Q: What does rev-vdW-DF2 give for the reaction MoO2(acac)2* → MoO2(CH3C(O)CHC(CH2)O)(acac)* + H* on Mo(321) precovered with 5.4 CH3 per nm² (1.67 nm² cell, acac: acetylacetonate) (remark: this method missed its lab check on clean surfaces' barriers; a stray imaginary mode, so a lower structure may lie near; the layer rearranges into a higher form than its reference, and a lower one may exist; the search may have missed a lower arrangement of the layer)?
A: The energy of the transition state relative to the gas-phase reactant is -4.19 eV.

Q: What does r2SCAN+rVV10//rev-vdW-DF2 give for the reaction CH3CH2I* → C2H5* + I* on Ir(111) precovered with 2.9 PF3 per nm² (1.03 nm² cell) (remark: the same calculation in rev-vdW-DF2 missed its lab check on clean surfaces' barriers; any barrier to entering the layer is left out)?
A: The energy of the transition state relative to the gas-phase reactant is -0.79 eV.

Task: estimate the rev-vdW-DF2 result for the elementary step CH3CH2I* → CH2CH2I* + H* on PF3-covered Ru(0001) with 2.9 preadsorbed PF3 per nm² (1.02 nm² cell) (remark: this method missed its lab check on clean surfaces' barriers; any barrier to entering the layer is left out).
Answer: energy of the transition state relative to the gas-phase reactant -0.66 eV

Task: estimate the optB88-vdW//rev-vdW-DF2 result for the elementary step Al(CH3)2Cl* → Al(CH3)2* + Cl* on the Cl-precovered (5.6 per nm²) Al-terminated RuAl(100) surface (1.07 nm² cell) (remark: the same calculation in rev-vdW-DF2 missed its lab check on clean surfaces' barriers; the search may have missed a lower arrangement of the layer; any barrier to entering the layer is left out; only an estimate, as no saddle converged).
Answer: energy of the transition state relative to the gas-phase reactant -0.69 eV

Q: What does rev-vdW-DF2 give for the reaction Cu(P(CH3)3)(acac)* → Cu(CH3C(O)CHC(CH2)O)(P(CH3)3)* + H* on Al-terminated θ-CuAl2(001) precovered with 21.9 Cu per nm² (1.83 nm² cell, acac: acetylacetonate) (remark: this method missed its lab check on clean surfaces' barriers; the surface itself rearranges; counts from the reactant's rearranged layer; the top may be too high, as its layer is in a higher form than the reactant's; the layer is metastable)?
A: The energy of the transition state relative to the gas-phase reactant is -1.76 eV.

Task: estimate the RPBE//rev-vdW-DF2 result for the reaction NiCp(NO)* → Ni(cyclo[CCHCHCHCH])(NO)* + H* on Al/Ni-terminated NiAl(110) precovered with 3.0 (Cp) per nm² (1.64 nm² cell) (remark: any barrier to entering the layer is left out).
Answer: energy of the transition state relative to the gas-phase reactant 2.51 eV

Q: What does optB88-vdW//rev-vdW-DF2 give for the reaction SiCl4* → SiCl3* + Cl* on Si-terminated CoSi2(111) precovered with 9.0 Cl per nm² (1.12 nm² cell) (remark: the same calculation in rev-vdW-DF2 missed its lab check on clean surfaces' barriers; the barrier may be too high, as the path starts above the reactants' lowest state; the saddle has no imaginary mode on a rigid slab; the surface itself rearranges; the layer rearranges into a higher form than its reference, and a lower one may exist; may include a further rebuilding of the surface; the saddle is mainly another motion than the bond's breaking)?
A: The energy of the transition state relative to the gas-phase reactant is 2.45 eV and the energy of the transition state less that on the clean surface, both relative to the gas is 1.83 eV.

Q: What does optB88-vdW//rev-vdW-DF2 give for the reaction SiH2Cl2* → SiHCl2* + H* on Ni/Si-terminated NiSi(111) precovered with 1.9 Me-amd per nm² (1.54 nm² cell, Me-amd: N,N'-dimethylacetamidinate) (remark: the same calculation in rev-vdW-DF2 missed its lab check on clean surfaces' barriers; the barrier may be too high, as the path starts above the reactants' lowest state; the layer rearranges into a higher form than its reference, and a lower one may exist; the search may have missed a lower arrangement of the layer; the saddle is mainly another motion than the bond's breaking)?
A: The energy of the transition state relative to the gas-phase reactant is -0.18 eV.